Simulation summary

* InAl2NAs2 [I-4m2, No. 119], neutral nitrogen monovacancy, supercell of 30 atoms: PBEsol computed occupied-unoccupied gap 0.000 eV
* HfSTe [P21/m, No. 11], neutral hafnium monovacancy, supercell of 24 atoms: sX-LDA computed widest band gap in the vicinity of the Fermi level 0.970 eV, computed occupied-unoccupied gap 0.970 eV
* GeSbTe3, lead at the antimony position in a sheet, 1 out of 8: r2SCAN substitution energy -0.14 eV
* MnTiF6 [R-3], neutral F vacancy, 32-atom cell, from the pure elements: HSE06 (remark: doubtful: it includes the strain energy of another functional's geometry) E_f 4.93 eV
* SnGeBi4Te8 [P2/m, No. 10], atomically thin sheet, 2-layer: r²SCAN+rVV10 energy of cleavage 0.29 J m⁻²
* Ga4NP2As [Pm, No. 6], carbon at the nitrogen position, 1 out of 4: PET-OMAD-S (machine-learned potential) substitution energy 1.81 eV
* HfPd8Al2 [Immm, No. 71], neutral palladium monovacancy (next to 2 Al, 2 Hf and 8 Pd), pure-element reservoirs, 33-atom supercell: PET-OMAD-S (machine-learned potential) E_f 1.49 eV
* MoRh5Ga4 [P4/mmm, No. 123]: r2SCAN DOS near EF (about ±0.2 eV) 0.444 states/eV per atom
* Nb6VPt [I4/mmm, No. 139]: PET-OMAD-S (machine-learned potential) formation energy -0.15 eV/atom
* SrPt4Ga2 [P42/mnm, No. 136], neutral strontium monovacancy, supercell of 28 atoms: HISS DOS near EF (about ±0.4 eV) 0.278 states/eV per atom
* Ag4Al3 [R3, No. 146], neutral silver monovacancy (site 1 of 2), supercell of 28 atoms: r2SCAN mean radial displacement of the defect's first coordination shell (positive outward) -0.047 Å, maximum atomic displacement in the host lattice 0.111 Å
* RbAgSiF6 [P312, No. 149], neutral interstitial fluorine, supercell of 27 atoms: r2SCAN maximum atomic displacement in the host lattice 0.593 Å
* FeCoGaSi [F-43m, No. 216], (110) surface, 7.9-Å-thick slab: HSE06 (remark: doubtful: it includes the strain energy of another functional's geometry) γ_surf 1.76 J m⁻²
* Tl2ReCl2Br4 [C2/m, No. 12], (001) surface, 11.8-Å-thick slab: SevenNet-0 (machine-learned potential) (remark: not the ground state) γ_surf 0.01 J m⁻²
* LiCrCoIO6 [R3, No. 146]: PBEsol density 5.631 g/cm^3, average nearest-neighbor distance 1.954 Å, cell parameter a 5.188 Å, lattice parameter c 12.93 Å, mean Co–neighbor distance (6 nearest neighbors) 1.918 Å, mean Cr–neighbor distance (6 nearest neighbors) 1.955 Å
* InAl5N5As [P3m1, No. 156], sulfur at the nitrogen position (site 1 of 5), 1 out of 15: HSE06 DOS near EF (about ±0.4 eV) 0.098 states/eV per atom